Simulation summary

Q: What does PBEsol give for Y2HfC3 in I4/mmm?
A: The elastic stiffness c33 is 302.1 GPa, the elastic stiffness c44 is 84.12 GPa, the polarization-averaged intraband plasma energy is 5.765 eV, the in-plane Drude plasma frequency is 6.019 eV, the Drude plasma frequency for light polarized along c is 5.219 eV and the direction-averaged resistivity scaling figure of merit (ρ0λ) is 8.273 10⁻¹⁶ Ω m².